| formula | symmetry | functional | result |
|---|---|---|---|
| RbTlPaBr6 | P-31c | r2SCAN+rVV10 | magnitude of ms(Pa) with SOC 0.90 μ_B; net μ_spin (SOC) 0.93 μB per formula unit |
| cubic VMn₂Ir | Fm-3m, No. 225 | DFT (r2SCAN) | magnitude of ms(V) with SOC 2.23 μ_B; magnitude of ms(Mn) with SOC 3.33 μ_B; magnitude of ms(Ir) with SOC 0.28 μ_B; net μ_spin (SOC) 4.19 μB per formula unit |